First-principles data

At the r2SCAN, with independent particles level, Er2 Ge1 Ni1 (P2_1/m) shows an imaginary part of the film's refractive index at 193 nm of 2.05, a film n at 193 nm of 1.76 and a film thickness required to reach an optical density of 3 at 193 nm of 52 nm.
At the r2SCAN, with independent particles level, Mg1 Ni2 O5 (Cmcm) shows an imaginary part of the film's refractive index at 193 nm of 0.44, a film n at 193 nm of 1.42 and a film thickness required to reach an optical density of 3 at 193 nm of 242 nm.
At the r2SCAN, with independent particles level, LaAu (Cmcm) shows an imaginary part of the film's refractive index at 193 nm of 1.86 and a film n at 193 nm of 1.73.
At the r2SCAN, with independent particles level, Bi1 Pd1 Se1 (F-43m) shows an imaginary part of the film's refractive index at 193 nm of 1.98, a film n at 193 nm of 1.38 and a film thickness required to reach an optical density of 3 at 193 nm of 55 nm.
According to r2SCAN, with independent particles, LiTi2O4 spinel has an imaginary part of the film's refractive index at 193 nm of 0.75, a film n at 193 nm of 2.42 and a film thickness required to reach an optical density of 3 at 193 nm of 138 nm.
According to r2SCAN, with independent particles, Ga1 Pt1 Ti1 (P6_3/mmc) has an imaginary part of the film's refractive index at 193 nm of 2.11 and a film n at 193 nm of 1.52.
According to r2SCAN, with independent particles, In3 Y5 (P6_3/mcm) has an imaginary part of the film's refractive index at 193 nm of 2.23, a film n at 193 nm of 1.20 and a film thickness required to reach an optical density of 3 at 193 nm of 50 nm.
According to r2SCAN, with independent particles, Al1 Sc3 (P6_3/mmc) has an imaginary part of the film's refractive index at 193 nm of 2.24 and a film n at 193 nm of 1.53.
According to r2SCAN, with independent particles, Bi1 La1 Sr1 (I4/mmm) has an imaginary part of the film's refractive index at 193 nm of 1.83, a film n at 193 nm of 1.05 and a film thickness required to reach an optical density of 3 at 193 nm of 61 nm.
At the r2SCAN+rVV10, with independent particles level, Hf3 O1 Zn1 (Cmcm) shows an imaginary part of the film's refractive index at 193 nm of 1.67 and a film n at 193 nm of 1.73.
At the r2SCAN+rVV10, with independent particles level, Ba2Cd3Bi4 (Cmce) shows an imaginary part of the film's refractive index at 193 nm of 1.86 and a film n at 193 nm of 0.85.
According to r2SCAN, with independent particles, Al4 Fe3 Mn1 (P4/mmm) has an imaginary part of the film's refractive index at 193 nm of 2.53 and a film n at 193 nm of 1.62.
At the r2SCAN with the gap of HSE06, with independent particles level, Ga2 O10 Sb1 Sr2 Ta1 (P2/c) shows an imaginary part of the film's refractive index at 193 nm of 0.57 and a film n at 193 nm of 2.46.
According to r2SCAN, with independent particles, Au1 Ga3 V12 (Pmmm) has an imaginary part of the film's refractive index at 193 nm of 2.06 and a film n at 193 nm of 1.49.
According to r2SCAN+rVV10 with the gap of HSE06, with independent particles, IrSbSe4 (P21/c) has an imaginary part of the film's refractive index at 193 nm of 1.91 and a film n at 193 nm of 1.40.
At the r2SCAN with the gap of HSE06, with independent particles level, CaVO2 (I41/amd) shows an imaginary part of the film's refractive index at 193 nm of 0.31 and a film n at 193 nm of 2.20.
At the r2SCAN, with independent particles level, In1 La2 N1 (Cmcm) shows an imaginary part of the film's refractive index at 193 nm of 1.63 and a film n at 193 nm of 1.29.
At the r2SCAN, with independent particles level, Y6In2N (Fm-3m) shows an imaginary part of the film's refractive index at 193 nm of 1.92 and a film n at 193 nm of 1.01.
According to r2SCAN with the gap of HSE06, with independent particles, Gd3 In1 O6 (R-3) has an imaginary part of the film's refractive index at 193 nm of 0.44 and a film n at 193 nm of 2.66.
At the r2SCAN, with independent particles level, Pb1 Si3 (P-4m2) shows an imaginary part of the film's refractive index at 193 nm of 2.44, a film n at 193 nm of 0.82 and a film thickness required to reach an optical density of 3 at 193 nm of 47 nm.
At the r2SCAN with the gap of HSE06, with independent particles level, warwickite-type MgGaO(BO3) shows an imaginary part of the film's refractive index at 193 nm of 0.04 and a film n at 193 nm of 1.99.
According to r2SCAN, with independent particles, YScS2 (R-3m) has an imaginary part of the film's refractive index at 193 nm of 1.60, a film n at 193 nm of 2.28 and a film thickness required to reach an optical density of 3 at 193 nm of 65 nm.
According to r2SCAN with the gap of HSE06, with independent particles, ordered Mg0.25Cd0.5Zn0.25Te (I-42m) has an imaginary part of the film's refractive index at 193 nm of 2.11 and a film n at 193 nm of 2.05.
At the r2SCAN+rVV10, with independent particles level, Bi1 Ga1 Sn1 (I4mm) shows an imaginary part of the film's refractive index at 193 nm of 2.09, a film n at 193 nm of 0.31 and a film thickness required to reach an optical density of 3 at 193 nm of 57 nm.
According to r2SCAN, with independent particles, Li1 Mg6 Rh1 (I4/mmm) has an imaginary part of the film's refractive index at 193 nm of 1.43 and a film n at 193 nm of 0.48.
At the r2SCAN, with independent particles level, Heusler Co2FeGa shows an imaginary part of the film's refractive index at 193 nm of 1.54, a film n at 193 nm of 1.71 and a film thickness required to reach an optical density of 3 at 193 nm of 70 nm.
According to r2SCAN, with independent particles, Mo3 Si3 W2 (Ibam) has an imaginary part of the film's refractive index at 193 nm of 2.11, a film n at 193 nm of 2.19 and a film thickness required to reach an optical density of 3 at 193 nm of 49 nm.
At the r2SCAN, with independent particles level, CaC6 (R-3m) shows an imaginary part of the film's refractive index at 193 nm of 0.48 and a film n at 193 nm of 1.41.
At the r2SCAN+rVV10, with independent particles level, Bi1 Ga1 Sn2 (R3m) shows an imaginary part of the film's refractive index at 193 nm of 2.03 and a film n at 193 nm of 0.67.
At the r2SCAN, with independent particles level, In4 La3 Sc1 (P4/mmm) shows an imaginary part of the film's refractive index at 193 nm of 2.15, a film n at 193 nm of 0.88 and a film thickness required to reach an optical density of 3 at 193 nm of 53 nm.
According to r2SCAN, with independent particles, Sn2 Ta1 (Fddd) has an imaginary part of the film's refractive index at 193 nm of 2.90 and a film n at 193 nm of 1.21.
According to r2SCAN+rVV10 with the gap of HSE06, with independent particles, Cs2 N2 Tb6 Te7 (C2/m) has an imaginary part of the film's refractive index at 193 nm of 1.87 and a film n at 193 nm of 2.10.